Computed values

La3AuAg3 [Imm2], (100) surface, 5.6 Å film by r2SCAN → mean density of states in a window of roughly ±0.2 eV centred on EF 0.786 states/eV per atom
orthorhombic Cu1 Te1 Y2(010) surface [Cmcm], 11.2 Å thin film by WC → mean density of states in a window of roughly ±0.2 eV centred on EF 0.740 states/eV per atom
rhombohedral Ag3 Pt2(101̄1) surface [R3̄m], 4.8 Å thin film by MS-PBEl → mean density of states in a window of roughly ±0.2 eV centred on EF 0.524 states/eV per atom
tetragonal Al1 Cu1 Ir1 Ru1(110) surface [P4mm], 8.1 Å thin film by HSE06 → mean density of states in a window of roughly ±0.2 eV centred on EF 0.463 states/eV per atom
CaAuGa, (100) film, about 8 Å thick (on the ordered crystal's own axes), with Ba for the outermost Ca by rev-vdW-DF2 → mean density of states in a window of roughly ±0.2 eV centred on EF 0.601 states/eV per atom
monoclinic Fe5 Rh1 [C2/m] by MGGAC → mean density of states in a window of roughly ±0.2 eV centred on EF 0.519 states/eV per atom, spin polarization ratio near the Fermi energy -56.24 %, maximum local spin moment 2.953 Bohr magnetons
IrAg2CuAl4 [P3m1], (11-20) surface, 4.2 Å film by LDA → mean density of states in a window of roughly ±0.2 eV centred on EF 0.528 states/eV per atom
cubic Mo1 Pd1 Ti1 Zr1(110) surface [F4̄3m], 6.8 Å thin film by mBEEF → mean density of states in a window of roughly ±0.2 eV centred on EF 0.952 states/eV per atom
HfIr2In [I4/mmm], (100) surface, 6.4 Å film by MS-PBEl → mean density of states in a window of roughly ±0.2 eV centred on EF 0.751 states/eV per atom
Sc3GeS2 [Immm], (001) surface, 16.7 Å film by HSE06 → mean density of states in a window of roughly ±0.2 eV centred on EF 0.293 states/eV per atom
HfZr2Cu [P4/mmm], (110) surface, 11.1 Å film by HISS → mean density of states in a window of roughly ±0.2 eV centred on EF 0.896 states/eV per atom
Y6CuSe3S2 [C2/m], (010) surface, 17.8 Å film by HSE06 → mean density of states in a window of roughly ±0.2 eV centred on EF 0.252 states/eV per atom
monoclinic C4 Hf5 N1(110) surface [C2/m], 12.3 Å thin film by PBEsol → mean density of states in a window of roughly ±0.2 eV centred on EF 0.250 states/eV per atom
tetragonal Al4 Fe5 Si1(110) surface [P4/mmm], 4.0 Å thin film by vdW-DF2 (remark: doubtful) → mean density of states in a window of roughly ±0.2 eV centred on EF 1.010 states/eV per atom
AuCu8 [I4/mmm] by HSE06 → mean density of states in a window of roughly ±0.2 eV centred on EF 0.222 states/eV per atom
tetragonal In4 Mg1 Sr5(110) surface [P4/mmm], 11.4 Å thin film by HSE06 (remark: doubtful) → mean density of states in a window of roughly ±0.2 eV centred on EF 0.537 states/eV per atom
tetragonal Ag1 Sc2 Zr2 [I4/mmm] by PBEsol → mean density of states in a window of roughly ±0.2 eV centred on EF 1.183 states/eV per atom, Hill shear modulus 33.73 GPa, Young's modulus (Voigt–Reuss–Hill average) 89.41 GPa, C11 139.4 GPa, C12 43.06 GPa, C13 72.94 GPa
orthorhombic S4 Sn1 V1(110) surface [Imma], 7.4 Å thin film by r2SCAN → mean density of states in a window of roughly ±0.2 eV centred on EF 0.212 states/eV per atom, maximum local spin moment 1.590 Bohr magnetons
In1 N1 Ti2, film, in (112̄0) orientation,, around 9 Å in thickness, indices relative to the ordered structure's axes, outermost In exchanged for Tl by PBEsol → mean density of states in a window of roughly ±0.2 eV centred on EF 0.581 states/eV per atom
orthorhombic Co1 Fe1 Ni4(110) surface [Pmm2], 8.0 Å thin film by SOGGA → mean density of states in a window of roughly ±0.2 eV centred on EF 1.139 states/eV per atom, spin polarization ratio near the Fermi energy -75.39 %, maximum local spin moment 2.876 Bohr magnetons
tetragonal Fe1 Mn1 Ti2(110) surface [P4/mmm], 4.1 Å thin film by PBEsol → mean density of states in a window of roughly ±0.2 eV centred on EF 1.278 states/eV per atom, spin polarization ratio near the Fermi energy -37.04 %, maximum local spin moment 1.948 Bohr magnetons
tetragonal Cu1 Fe2 Hf3(110) surface [P4/mmm], 6.6 Å thin film by r2SCAN → mean density of states in a window of roughly ±0.2 eV centred on EF 0.823 states/eV per atom
tetragonal Al1 Pd2 Sc1 Sr1(100) surface [I4̄m2], 6.4 Å thin film by vdW-DF → mean density of states in a window of roughly ±0.2 eV centred on EF 0.749 states/eV per atom
tetragonal Cr1 P1(100) surface [I4₁md], 7.5 Å thin film by PBEsol (remark: doubtful) → mean density of states in a window of roughly ±0.2 eV centred on EF 0.701 states/eV per atom, spin polarization ratio near the Fermi energy 14.70 %, maximum local spin moment 2.639 Bohr magnetons
tetragonal Au2 Ni1 Zn3 [P4/mmm] by PBEsol → mean density of states in a window of roughly ±0.2 eV centred on EF 0.348 states/eV per atom
Ag1 Al3 Y4, film, in (110) orientation,, ≈10 Å thick, Al → Cd substitution at the outermost Al sites by PBEsol → mean density of states in a window of roughly ±0.2 eV centred on EF 0.883 states/eV per atom
orthorhombic Co2 Ni3 Pt1(010) surface [Amm2], 6.4 Å thin film by optPBE-vdW (remark: doubtful) → mean density of states in a window of roughly ±0.2 eV centred on EF 1.296 states/eV per atom
tetragonal Co2 Ni1(100) surface [I4/mmm], 3.7 Å thin film by r2SCAN → mean density of states in a window of roughly ±0.2 eV centred on EF 1.037 states/eV per atom, spin polarization ratio near the Fermi energy -72.03 %, maximum local spin moment 2.070 Bohr magnetons
monoclinic Al8 Nb3(100) surface [C2/m], 9.2 Å thin film by r2SCAN → mean density of states in a window of roughly ±0.2 eV centred on EF 0.408 states/eV per atom
orthorhombic In1 Mg1 Sc3(001) surface [Cmcm], 9.3 Å thin film by BEEF-vdW → mean density of states in a window of roughly ±0.2 eV centred on EF 1.363 states/eV per atom
Au4 Mn1 Y1, film, in (110) orientation,, ≈8 Å thick, Au → Cu substitution at the outermost Au sites by HSE06 (remark: doubtful) → mean density of states in a window of roughly ±0.2 eV centred on EF 0.454 states/eV per atom, spin polarization ratio near the Fermi energy -13.11 %
SrVCoP2 [I-4m2], (100) surface, 7.6 Å film by WC → mean density of states in a window of roughly ±0.2 eV centred on EF 0.654 states/eV per atom, spin polarization ratio near the Fermi energy 32.78 %, maximum local spin moment 1.658 Bohr magnetons